Calculated properties

With DFT-r2SCAN, we obtain for alunite (KAl$_3$S$_2$O$_{14}$H$_6$) an Al NQCC (absolute value) of 9.42 MHz, a highest zero-field quadrupole resonance frequency of the Al nuclei of 2.82 MHz, a hydrogen electric field gradient (V$_{zz}$) of 3.90 ×10²¹ V/m², a (V$_{xx}$ − V$_{yy}$)/V$_{zz}$ at the H site of 0.08, a H NQCC (absolute value) of 0.270 MHz and a highest zero-field quadrupole resonance frequency of the H nuclei of 0.208 MHz.

Calculations on AlCuPt$_3$ [Cmcm] with DFT-r2SCAN yield an Al NQCC (absolute value) of 2.86 MHz and a highest zero-field quadrupole resonance frequency of the Al nuclei of 0.858 MHz.